Computed values

Task: estimate the r2SCAN+rVV10 result for 1T-VS2 (space group P-3m1).
Answer: ΔEf -1.04 eV/atom

Q: What does the study of adsorption in HSE06 (starting from r2SCAN's structures) give for the (0001) surface of Ti2In2N (space group R-3m)?
A: The energy of adsorption of CO from the Heyd–Scuseria–Ernzerhof (HSE06) functional is 0.00 eV.

Q: What does r2SCAN give for interstitial C in Hf2TaC2 (space group C2/c)?
A: The binding energy for single-C insertion is 2.16 eV, the ΔV on adding one C atom is -0.2 Å^3 and the Δμ_tot of the cell upon incorporation of a single C atom is 0.00 μ_B.

Task: estimate the r2SCAN+rVV10 result for ThSiSe (space group I4/mmm).
Answer: crystal density 8.01 g/cm³, energy relative to competing phases 16 meV per atom, cohesive energy per atom 5.99 eV/atom and N(EF) 0.14 per eV per atom
Experimentally, ThSiSe (tetragonal, P4/nmm) has a density of 7.96 g/cm³ (directly measured density).

Task: estimate the HSE06+D3 result for In3CuSb2Te2 (space group P-4m2).
Answer: calculated band gap 0.72 eV

Q: What does r2SCAN give for the (111) face of Pr2GeAs (space group Cmcm) (remark: perhaps lowered by a distortion)?
A: The specific surface energy is 0.75 J/m^2.

Q: What does r2SCAN+rVV10 give for NdCo4Sn6 intermetallic (space group I-42m)?
A: The elongation of the equilibrium crystal shape is 1.1, the flatness of the Wulff polyhedron is 1, the percentage of total facet area from the dominant form in the equilibrium morphology is 22 %, the mean surface energy of the equilibrium morphology is 1.26 J/m^2, the ΔEf (5 nm particle) is 0.007 eV/atom and the ECS sphericity is 0.97.

Q: What does DD-r2SCANH with spin-orbit coupling give for AgI (space group F-43m)?
A: The calculated band gap is 2.94 eV.
Experimentally, it has a band gap of 2.8 eV (zincblende).

Task: estimate the the study of adsorption in HSE06 (starting from r2SCAN+rVV10's structures) result for the (0001) face of Sn2Te3 (tin telluride) (space group R-3m).
Answer: HSE06 ΔE_ads(H) 0.68 eV

Q: What does r2SCAN give for MnSr2SbO6 (space group I4/m)?
A: The crystal density is 5.97 g/cm³, the energy relative to competing phases is -7 meV per atom and the cohesive energy per atom is 5.13 eV/atom.

Task: estimate the r2SCAN result for AgPSe (space group Pnma).
Answer: crystal density 5.29 g/cm³, energy relative to competing phases 62 meV per atom, cohesive energy per atom 3.01 eV/atom and N(EF) 0.13 per eV per atom

Task: estimate the r2SCAN result for the (10-11) surface of Nb5Si3N (space group P63/mcm).
Answer: work function φ 3.91 eV

Task: estimate the r2SCAN result for SnZnCu2Te3Se (space group P1).
Answer: crystal density 5.90 g/cm³, energy relative to competing phases 36 meV per atom and cohesive energy per atom 3.04 eV/atom

Task: estimate the the study of a defect (r2SCAN, against HSE06's band edges) result for Rh at the Ti position (Rh_Ti) in Zr2TiO6 (zirconium titanium oxide) (space group P42/mnm).
Answer: defect formation energy for a midgap Fermi level, minimized over the allowed atomic chemical potentials 0.49 eV

Task: estimate the r2SCAN result for the (100) surface of HfPd4In3 (space group I4/mmm).
Answer: specific surface energy 1.12 J/m^2

Task: estimate the r2SCAN, against HSE06's band edges result for Cu at the Zn position (Cu_Zn) in monoclinic ZnP2.
Answer: defect acceptor level above the valence band edge 0.36 eV and distance of the deepest charge transition level from the closer band edge 0.36 eV